We ran DFT (r2SCAN) on Ba4NiAgO8 (Cmmm) and found that its DOS near EF (about ±0.4 eV) is 0.614 states/eV per atom, its spin polarisation near the Fermi level is -27.46 % and its maximum atom-resolved spin moment is 0.265 μ_B.

When Pd8Sn2Bi (C2/m) is calculated with r2SCAN+SOC, the DOS near EF (about ±0.4 eV) is 0.429 states/eV per atom.